DFT results

| Compound | Symmetry | Case | Functional | Remark | ⁹¹Zr Fermi contact term A_iso [MHz] |
|---|---|---|---|---|---|
| monoclinic zirconium oxide | P21/c | O_{i}-Si_{Zr} complex, charge +1, spin 1/2, about C1 symmetry, nucleus: Zr with 7 O at 2.06 to 2.25 Å, 3.01 Å from the atom with the most spin | DD-PBE0 on HSE06 geometries | the isotropic part is numerically unsure by about 3 MHz; the isotropic part lacks core polarization | -6.89 |